Simulation summary

WCo2Rh (Cmcm), (001) surface | r2SCAN | workfunction: 5.0 eV
discandium carbide (Sc2C) (P-3m1), (0001)-oriented surface | PBEsol | workfunction: 4.0 eV
ScGa2Al (P4/mmm), (221) surface | r2SCAN | workfunction: 4.0 eV
Ti2CoBeAl2 (Cmcm), (1 1 1)-oriented surface | r2SCAN | workfunction: 4.2 eV
Cu19As2 (P-3), (10-10)-oriented surface | r2SCAN | workfunction: 4.4 eV
YHf2WRe5 (C222_1), (3 1 0)-oriented surface | r2SCAN | workfunction: 3.7 eV
Ca2CuSi3 (P6/mmm), (20-21)-oriented surface | r2SCAN | workfunction: 3.7 eV
fcc cadmium, (1 1 1)-oriented surface | r2SCAN | workfunction: 3.9 eV; vs lab value: Cd (phase not stated): work function 4.08 eV (average of widely scattered measurements)
Cr3Si-type Ti3Pt, (1 1 1)-oriented surface | r2SCAN | workfunction: 3.6 eV
LaGe3 (R-3m), (0001)-oriented surface | r2SCAN | workfunction: 3.5 eV
ordered Sn0.2Ge0.8 (I4_1/a), (3 2 1)-oriented surface | r2SCAN+rVV10 | workfunction: 4.5 eV
ZrPt2Cu (Pmmn), (1 0 0)-oriented surface | r2SCAN | workfunction: 4.4 eV
Ho2Pt (I4/mcm), (3 1 2)-oriented surface, different surface termination | r2SCAN | workfunction: 3.1 eV
Hf2Zr6C5O4 (C2/m), (3 0 -2)-oriented surface | r2SCAN | workfunction: 2.7 eV
LaNiIrAs2 (P4/nmm), (111) surface, no spin | r2SCAN | workfunction: 4.0 eV
GaTiTeSe2Cl (P-3m1), (0001)-oriented surface | r2SCAN+D4 | workfunction: 6.7 eV
Zr2ZnGa5 (I-4m2), (1 1 6)-oriented surface | r2SCAN | workfunction: 4.1 eV
tetragonal Nb3Si, (1 1 0)-oriented surface | r2SCAN | workfunction: 3.7 eV
CoAlGe (Pnma), (2 1 2)-oriented surface, spin-unpolarized | r2SCAN | workfunction: 4.6 eV
Ti2SiTe2 (R-3m), (0001) surface | r2SCAN+rVV10 | workfunction: 5.1 eV
HfGe (Cmcm), (010) surface | r2SCAN | workfunction: 4.4 eV
AlTi6O3 (P-3m1), (01-14)-oriented surface | r2SCAN | workfunction: 3.4 eV
NaTi2Nb2N5 (C2/m), (103) surface | r2SCAN | workfunction: 2.5 eV
Y5Ge3 (P6_3/mcm), (10-12)-oriented surface | r2SCAN | workfunction: 3.4 eV
Ti4NbOs (C2/m), (11-2) surface | r2SCAN | workfunction: 4.4 eV
CsKC8 (P-3m1), (0001) surface | r2SCAN+rVV10 | workfunction: 2.4 eV
TiMoAl2 (I4/mmm), (2 1 3)-oriented surface | r2SCAN | workfunction: 4.2 eV
Ni3Ru2Al6 (P-3m1), (0001) surface, no spin | r2SCAN | workfunction: 4.5 eV
VRu2Ir (Cmcm), (0 4 1)-oriented surface | r2SCAN | workfunction: 4.9 eV
C11b NbSi2 (I4/mmm), (101) surface | r2SCAN | workfunction: 4.8 eV; vs lab value: NbSi2 (P6222): work function 4.34 eV
ZrCuSi (Pnma), (2 1 0)-oriented surface | r2SCAN | workfunction: 4.2 eV
tetragonal BaNi2As2 (I4/mmm), (1 0 5)-oriented surface, spin-unpolarized | r2SCAN | workfunction: 3.0 eV